Computed values

Task: estimate the r²SCAN result for orthorhombic BaPd<sub>2</sub>Zn<sub>2</sub>(101) (Fddd).
Answer: work function 3.22 eV

Task: estimate the r²SCAN result for orthorhombic HfTaSi(011) (Fmmm).
Answer: work function 3.77 eV

Q: What does r²SCAN give for orthorhombic MnRh<sub>5</sub>Zn<sub>6</sub>(011) (Immm)?
A: The work function is 4.04 eV.

Q: What does r²SCAN give for orthorhombic HoTlIn(010) (Cmmm)?
A: The work function is 3.84 eV.

Q: What does r²SCAN give for monoclinic Fe<sub>7</sub>Ga<sub>3</sub>(310) (C2/m)?
A: The work function is 4.46 eV.

Q: What does r²SCAN give for hexagonal Li<sub>3</sub>LaPd<sub>2</sub>(11-21) (P6/mmm)?
A: The work function is 2.91 eV.

Task: estimate the r²SCAN result for the (131) surface of TiTa3Nb2 (Cmmm).
Answer: work function 4.65 eV

Q: What does r²SCAN give for tetragonal ZrTi<sub>2</sub>Ge(110) (P4<sub>2</sub>/n)?
A: The work function is 3.55 eV.

Task: estimate the r²SCAN result for MoSi2-type Ti<sub>2</sub>Zn(101).
Answer: work function 3.43 eV

Q: What does r²SCAN give for the (201) surface of SrPtSi (P213)?
A: The work function is 3.45 eV.

Q: What does r²SCAN give for orthorhombic Ir<sub>3</sub>Si<sub>4</sub>(201) (Pnma)?
A: The work function is 4.56 eV.

Q: What does r²SCAN give for monoclinic ReGe<sub>2</sub>(20-1) (C2/m)?
A: The work function is 4.57 eV.